{"compound": "K4Na2TeO6", "space_group": "P21/c", "system": "holes", "method": "HSE06 + SOC", "remark": "The holes are so heavy that they may hop rather than move in bands, which the calculation assumes", "Seebeck coefficient at 600 K (doping 1e+18 per cm³) [μV/K]": 824, "Seebeck coefficient at 600 K (doping 1e+19 per cm³) [μV/K]": 626, "Seebeck coefficient at 600 K (doping 1e+20 per cm³) [μV/K]": 427, "Seebeck coefficient at 600 K (doping 1e+21 per cm³) [μV/K]": 230}
{"compound": "C16H14K2N6O5", "space_group": "C2", "system": "free holes", "method": "HSE06 + SOC", "remark": "The holes are so heavy that they may hop rather than move in bands, which the calculation assumes", "Seebeck coefficient at 600 K (doping 1e+18 per cm³) [μV/K]": 764, "Seebeck coefficient at 600 K (doping 1e+19 per cm³) [μV/K]": 566, "Seebeck coefficient at 600 K (doping 1e+20 per cm³) [μV/K]": 367, "Seebeck coefficient at 600 K (doping 1e+21 per cm³) [μV/K]": 167}
{"compound": "Au3Y3Sb4", "space_group": "I-43d", "system": "free holes", "method": "HSE06 + SOC", "Seebeck coefficient at 600 K (doping 1e+18 per cm³) [μV/K]": 698, "Seebeck coefficient at 600 K (doping 1e+19 per cm³) [μV/K]": 504, "Seebeck coefficient at 600 K (doping 1e+20 per cm³) [μV/K]": 308, "Seebeck coefficient at 600 K (doping 1e+21 per cm³) [μV/K]": 126}
{"compound": "La2O2Te", "space_group": "I4/mmm", "system": "CB electrons", "method": "r2SCAN + SOC", "Seebeck coefficient at 600 K (doping 1e+18 per cm³) [μV/K]": -792, "Seebeck coefficient at 600 K (doping 1e+19 per cm³) [μV/K]": -593, "Seebeck coefficient at 600 K (doping 1e+20 per cm³) [μV/K]": -396, "Seebeck coefficient at 600 K (doping 1e+21 per cm³) [μV/K]": -202}
{"compound": "MgCd4Te5", "space_group": "R3m", "system": "electrons", "method": "HSE06 + SOC", "Seebeck coefficient at 600 K (doping 1e+18 per cm³) [μV/K]": -312, "Seebeck coefficient at 600 K (doping 1e+19 per cm³) [μV/K]": -138, "Seebeck coefficient at 600 K (doping 1e+20 per cm³) [μV/K]": -36}
{"compound": "InCuSeS", "space_group": "Cc", "system": "free holes", "method": "r2SCAN + SOC", "remark": "The undoped crystal's own electrons and holes change the coefficient by 10 μV/K or more up to 10¹⁸ per cm³ at 300 K, up to 10¹⁹ at 600 K and up to 10²⁰ at 900 K, and the second set's often at heavier doping and lower temperature too. Those values, of which some even have their sign reversed, hang on the gap, and on giving electrons and holes the same relaxation time. r2SCAN usually makes a gap too narrow. HSE06 gives these bands a gap of 1.00 eV", "Seebeck coefficient at 600 K (doping 1e+18 per cm³) [μV/K]": -110, "Seebeck coefficient at 600 K (doping 1e+19 per cm³) [μV/K]": 320, "Seebeck coefficient at 600 K (doping 1e+20 per cm³) [μV/K]": 302, "Seebeck coefficient at 600 K (doping 1e+21 per cm³) [μV/K]": 132}
{"compound": "TiBa2OF6", "space_group": "Cc", "system": "CB electrons", "method": "HSE06 + SOC", "Seebeck coefficient at 600 K (doping 1e+18 per cm³) [μV/K]": -802, "Seebeck coefficient at 600 K (doping 1e+19 per cm³) [μV/K]": -604, "Seebeck coefficient at 600 K (doping 1e+20 per cm³) [μV/K]": -405, "Seebeck coefficient at 600 K (doping 1e+21 per cm³) [μV/K]": -205}
{"compound": "c-TiS2", "system": "CB electrons", "method": "r2SCAN + SOC", "remark": "The undoped crystal's own electrons and holes change the coefficient by 10 μV/K or more up to 10¹⁹ per cm³ at 300 K, up to 10²⁰ at 600 K and up to 10²⁰ at 900 K, and the second set's often at heavier doping and lower temperature too. Those values, of which some even have their sign reversed, hang on the gap, and on giving electrons and holes the same relaxation time. r2SCAN usually makes a gap too narrow. HSE06 gives these bands a gap of 0.23 eV", "Seebeck coefficient at 600 K (doping 1e+18 per cm³) [μV/K]": -3, "Seebeck coefficient at 600 K (doping 1e+19 per cm³) [μV/K]": -15, "Seebeck coefficient at 600 K (doping 1e+20 per cm³) [μV/K]": -94, "Seebeck coefficient at 600 K (doping 1e+21 per cm³) [μV/K]": -68}
{"compound": "Rb2As3", "space_group": "Fmmm", "system": "holes", "method": "HSE06 + SOC", "Seebeck coefficient at 600 K (doping 1e+18 per cm³) [μV/K]": 531, "Seebeck coefficient at 600 K (doping 1e+19 per cm³) [μV/K]": 335, "Seebeck coefficient at 600 K (doping 1e+20 per cm³) [μV/K]": 157, "Seebeck coefficient at 600 K (doping 1e+21 per cm³) [μV/K]": 48}
{"compound": "BiTeO4", "space_group": "C2", "system": "electrons", "method": "r2SCAN + SOC", "Seebeck coefficient at 600 K (doping 1e+18 per cm³) [μV/K]": -634, "Seebeck coefficient at 600 K (doping 1e+19 per cm³) [μV/K]": -437, "Seebeck coefficient at 600 K (doping 1e+20 per cm³) [μV/K]": -252, "Seebeck coefficient at 600 K (doping 1e+21 per cm³) [μV/K]": -105}
{"compound": "WCaBa2O6", "space_group": "I4/m", "system": "free holes", "method": "r2SCAN + SOC", "Seebeck coefficient at 600 K (doping 1e+18 per cm³) [μV/K]": 844, "Seebeck coefficient at 600 K (doping 1e+19 per cm³) [μV/K]": 645, "Seebeck coefficient at 600 K (doping 1e+20 per cm³) [μV/K]": 447, "Seebeck coefficient at 600 K (doping 1e+21 per cm³) [μV/K]": 248}
{"compound": "DySb", "space_group": "Fm-3m", "system": "holes", "method": "hybrid DFT (HSE06)", "Seebeck coefficient at 600 K (doping 1e+18 per cm³) [μV/K]": -9, "Seebeck coefficient at 600 K (doping 1e+19 per cm³) [μV/K]": -9, "Seebeck coefficient at 600 K (doping 1e+20 per cm³) [μV/K]": -7, "Seebeck coefficient at 600 K (doping 1e+21 per cm³) [μV/K]": 8}